Simulation summary

rhombohedral ScIr₃Si₇ (space group R3̄c) was studied in HSE06, where its calculated E_gap equals 0.00 eV.
tetragonal TiTaMn₂ (space group P4/mmm) was studied in r2SCAN, where its imaginary part of the interband dielectric function at 0.5 eV equals 29, its imaginary part of the interband dielectric function at 0.75 eV equals 26, its imaginary part of the interband dielectric function at 1 eV equals 11, its imaginary part of the interband dielectric function at 1.25 eV equals 13, its imaginary part of the interband dielectric function at 1.5 eV equals 17 and its imaginary part of the interband dielectric function at 2 eV equals 25.
monoclinic La₇Pt₅ (space group C2/m) was studied in r2SCAN, where its volume-normalized absorption cross section of a small nanosphere in water (400–700 nm) equals 27 μm²/μm³ and its volume-normalized absorption cross section of a small nanosphere in water (700–1350 nm) equals 5.6 μm²/μm³.
monoclinic C₆H₆CdN₈O₄ (space group C2/c) was studied in r2SCAN+rVV10, where its convex hull distance ΔE_hull equals 278 meV/atom, its cohesive energy equals 4.72 eV/atom and its theoretical density equals 2.31 g/cc.
Within r2SCAN+rVV10, LiTl3Se2 (space group C2/m) is found to have an average Li Bader charge of 0.88 e, an average Tl Bader charge of 0.43 e and an average Se Bader charge of -1.09 e.
trigonal Rb₂LaGdO₄ (space group P3̄m1) was studied in r2SCAN, where its electron effective mass in the ab plane equals 0.85 m₀ and its me*[001] equals 0.75 m₀.
Sc2Pd2Zn3 (space group C2/m) was studied in r2SCAN, where its elastic constant C46 equals 0.6 GPa.
Within r2SCAN, tetragonal La₂Ag₃GaAl₄ (space group P4̄m2) is found to have an unscreened Drude plasma frequency ħω_p of 4.64 eV, a lowest of the three principal unscreened plasma energies of 3.65 eV, a lowest plasmon energy ħω_pl of 12.49 eV, a LSPR quality factor −ε′/ε″ (λ = 633 nm) of 0.09, an absorptance averaged over the solar spectrum in the opaque limit of 41 % and a light transmittance τv of a 10 nm layer of 25 %.
Within r2SCAN, orthorhombic Ca₃Zn₄Sn₄ (space group Immm) is found to have an absorptive part ε2 of the interband dielectric function averaged from 800 to 2500 nm of 22.
hexagonal HfCoIn (space group P6̄2m) was studied in r2SCAN, where its Vzz(Hf) equals 9.52 ×10²¹ V/m², its EFG asymmetry (Hf) equals 0.46, its Hf quadrupolar coupling constant CQ (absolute value) equals 776 MHz, its highest Hf NQR frequency equals 163 MHz, its Vzz(In) equals 7.37 ×10²¹ V/m² and its EFG asymmetry (In) equals 0.21.
orthorhombic SrMgNi₂In₄ (space group Amm2) was studied in r2SCAN, where its average Sr Bader charge equals 1.28 e, its average Mg Bader charge equals 1.49 e, its average Ni Bader charge equals -0.87 e and its average In Bader charge equals -0.26 e.
Within r2SCAN+rVV10, monoclinic C₄H₁₈B₁₂ (space group C2/c) is found to have a splitting of the top two valence bands of 0.00 eV.